Simulation summary

Task: estimate the DFT-HSE06 result for Na₄YSc₃Se₈ [R-3m].
Answer: calculated band gap with SOC 2.15 eV

Task: estimate the DFT-r2SCAN result for In₁₃Bi₃ [Amm2].
Answer: calculated band gap with SOC 0.00 eV

Q: What does DFT-r2SCAN give for Y₂AuZn₅ [Cmcm]?
A: The calculated band gap with SOC is 0.00 eV.

Task: estimate the DFT-r2SCAN result for LaIrGeSi2 [I4mm].
Answer: calculated band gap with SOC 0.00 eV

Q: What does DFT-HSE06 give for W₇MoSe₁₆ [P-6m2]?
A: The calculated band gap with SOC is 1.39 eV.

Task: estimate the DFT-r2SCAN result for Hf₃PdPt₂ZnIn₂ [Amm2].
Answer: calculated band gap with SOC 0.00 eV

Task: estimate the DFT-r2SCAN result for ZrTi₃Au₄ [P4mm].
Answer: calculated band gap with SOC 0.00 eV

Q: What does DFT-r2SCAN give for LaMg₂Au₄Al [R-3m]?
A: The calculated band gap with SOC is 0.00 eV.

Q: What does DFT-r2SCAN give for Mg₂NiIrAs₂ [Ibam]?
A: The calculated band gap with SOC is 0.00 eV.

Q: What does DFT-r2SCAN give for ScMgPt₄Ga₂ [P4/mmm]?
A: The calculated band gap with SOC is 0.00 eV.

Q: What does DFT-r2SCAN give for SrNi4Sn12 [Im-3]?
A: The calculated band gap with SOC is 0.00 eV.

Q: What does DFT-r2SCAN give for Ba₄PtAg [P4/mmm]?
A: The calculated band gap with SOC is 0.00 eV.